DFT results

[RPBE] AlN (P63mc), ordered alloy with Ga on 1 of 6 Al sites, wurtzite structure, neutral Al5GaN6 cell of symmetry P31m, in tension along [0001], other stresses relaxed (remark: not checked against measurements; earlier instabilities weren't tested): ideal tensile strength σ_ideal at the first Cauchy stress maximum = 33.6 GPa, ε_eng at peak tensile stress = 14.1 %, change in ideal tensile strength relative to the pure host = -5.4 %
[PBEsol] carbon (#227), [111] tensile test at a constant confining pressure of 8 GPa, other stresses relaxed, stress and strain measured from the hydrostatically compressed state (remark: not checked against measurements): ideal tensile strength σ_ideal at the first Cauchy stress maximum = 97.2 GPa, ε_eng at peak tensile stress = 13.7 %
[PBEsol] interstitial O at the Σ5 (210)[001] symmetric tilt grain boundary in fcc Cu, O boundary coverage Γ = 1/(0.14 nm²), extension normal to the boundary at 0 K with the in-plane lattice clamped, bicrystal with 30 sites, least width 3.6 Å and 12 Å between adjacent boundaries (remark: not checked against measurements; a rearranged structure's, as it gave way in part first, so it may depend much on the loading steps; usually a few % past an instability): σ_ideal (peak normal tensile stress) = 12.7 GPa
[RPBE] interstitial C at the Σ3 (111)[1-10] symmetric tilt grain boundary in bcc Mo, one C atom per 0.17 nm² of boundary, pulled along its normal at 0 K with the lateral lattice held, 30-site bicrystal 4.5 Å across at its narrowest with boundaries 14 Å apart (remark: not checked against measurements; a rearranged structure's, as it gave way in part first, so it may depend much on the loading steps; usually a few % past an instability): σ_ideal (peak normal tensile stress) = 33.8 GPa
[RPBE] gallium monoarsenide (#216), ordered alloy with silicon at a site fraction x = 1/8 on the gallium sublattice, Ga7SiAs8 (F-43m), uncharged cell, stretched in the [111] direction with all other strains free to relax (remark: not checked against measurements; earlier instabilities weren't tested): ideal tensile strength σ_ideal at the first Cauchy stress maximum = 8.74 GPa, ε_eng at peak tensile stress = 15 %, change in ideal tensile strength relative to the pure host = -8.7 %
[PBEsol] Ga substituting for Ag at the Σ5 (310)[001] symmetric tilt grain boundary in fcc Ag, one Ga atom per 0.27 nm² of boundary, pulled along its normal at 0 K with the lateral lattice held, 40-site bicrystal 4.1 Å across at its narrowest with boundaries 13 Å apart (remark: not checked against measurements; usually a few % past an instability): σ_ideal (peak normal tensile stress) = 11.4 GPa
[PBEsol] indium monoantimonide (#216), under [110] uniaxial tensile stress (remark: the same calculation in r2SCAN missed its lab check): ideal tensile strength σ_ideal at the first Cauchy stress maximum = 5.91 GPa
[r2SCAN] WSi2 (I4/mmm), C11b structure, in tension along [001], other stresses relaxed (remark: this method missed its lab check; in r2SCAN an instability sets in before the peak): ideal tensile strength σ_ideal at the first Cauchy stress maximum = 39.2 GPa, theoretical strength as a fraction of the modulus of elasticity E = 0.071
[PBEsol] silicon(IV) oxide (#152), alpha-quartz form, [10-10] tensile test, cell otherwise relaxed (remark: the same calculation in r2SCAN missed its lab check; another distortion may set in much earlier; the crystal gives way abruptly): ideal tensile strength σ_ideal at the first Cauchy stress maximum = 64.3 GPa
[r2SCAN] carborundum (#216), under [111] uniaxial tensile stress (remark: this method missed its lab check): ideal tensile strength σ_ideal at the first Cauchy stress maximum = 48.3 GPa, theoretical strength as a fraction of the modulus of elasticity E = 0.085
[RPBE] ruthenium monosilicide (#221), under [100] uniaxial tensile stress (remark: the same calculation in r2SCAN missed its lab check; in r2SCAN an instability sets in before the peak): ideal tensile strength σ_ideal at the first Cauchy stress maximum = 25.4 GPa
[HSE06 on r2SCAN geometries] cadmium(II) telluride (#216), under [111] uniaxial tensile stress (remark: the same calculation in r2SCAN missed its lab check): estimated ideal tensile strength σ_ideal at the r2SCAN peak-stress strain = 6.23 GPa
[PBEsol] tantalum(III) nitride (#187), structure type WC, [2-1-10] tensile test at a constant 8 GPa confining pressure, otherwise relaxed, stress and strain zeroed after hydrostatic loading (remark: not checked against measurements): ideal tensile strength σ_ideal at the first Cauchy stress maximum = 68.5 GPa, ε_eng at peak tensile stress = 23.7 %
[r2SCAN] elemental silicon (#227), tensile axis [111], superimposed isotropic tension held at 2 GPa, remaining stresses relaxed, with the hydrostatically expanded crystal as the stress and strain reference (remark: not checked against measurements): ideal tensile strength σ_ideal at the first Cauchy stress maximum = 19.1 GPa, ε_eng at peak tensile stress = 17.5 %
[HSE06 on r2SCAN geometries] LiNbO3 (R3c), LiNbO3-type structure, in tension along [2-1-10], other stresses relaxed (remark: the same calculation in r2SCAN missed its lab check): estimated ideal tensile strength σ_ideal at the r2SCAN peak-stress strain = 8.98 GPa
[r2SCAN] wolfram (#229), under [111] uniaxial tensile stress (remark: this method missed its lab check): ideal tensile strength σ_ideal at the first Cauchy stress maximum = 42.9 GPa, theoretical strength as a fraction of the modulus of elasticity E = 0.105
[r2SCAN] strontium titanium trioxide (#221), cubic perovskite structure, in tension along [110], other stresses relaxed (remark: this method missed its lab check; in r2SCAN the structure is unstable, or nearly so, even before it's strained; run without spin, though a magnetic state lies lower at the highest stress; earlier instabilities weren't tested): ideal tensile strength σ_ideal at the first Cauchy stress maximum = 56.9 GPa
[PBEsol] niobium trialuminide (#139), D022 structure, in tension along [110], other stresses relaxed (remark: the same calculation in r2SCAN missed its lab check): ideal tensile strength σ_ideal at the first Cauchy stress maximum = 25.8 GPa
[PBEsol] Ru (Fm-3m), in tension along [111], other stresses relaxed (remark: the same calculation in r2SCAN missed its lab check; in r2SCAN an instability sets in before the peak): ideal tensile strength σ_ideal at the first Cauchy stress maximum = 54.5 GPa
[PBEsol] elemental iron (#229), under [111] uniaxial tensile stress (remark: this method missed its lab check; functionals differ widely for this metal; in PBEsol an instability sets in before the peak): ideal tensile strength σ_ideal at the first Cauchy stress maximum = 32.8 GPa, theoretical strength as a fraction of the modulus of elasticity E = 0.098
[RPBE] GaN (P63mc), wurtzite structure, in tension along [0001], other stresses relaxed (remark: the same calculation in r2SCAN missed its lab check): ideal tensile strength σ_ideal at the first Cauchy stress maximum = 26.1 GPa
[PBEsol] elemental tantalum (#229), [111] tensile test at a constant confining pressure of 8 GPa, other stresses relaxed, stress and strain measured from the hydrostatically compressed state (remark: not checked against measurements; in r2SCAN an instability sets in before the peak): ideal tensile strength σ_ideal at the first Cauchy stress maximum = 34.8 GPa, ε_eng at peak tensile stress = 35 %
[r2SCAN] Al (Fm-3m), under a constant hydrostatic pressure of 8 GPa, in tension along [100], other stresses relaxed, stress and strain counted from the hydrostatic state (remark: not checked against measurements; in r2SCAN an instability sets in before the peak): ideal tensile strength σ_ideal at the first Cauchy stress maximum = 23.3 GPa, ε_eng at peak tensile stress = 35 %
[PBEsol] MoSi2 (I4/mmm), C11b structure, under a constant hydrostatic tension of 2 GPa, in tension along [100], other stresses relaxed, stress and strain counted from the hydrostatic state (remark: not checked against measurements; in r2SCAN an instability sets in before the peak): ideal tensile strength σ_ideal at the first Cauchy stress maximum = 35.7 GPa, ε_eng at peak tensile stress = 15 %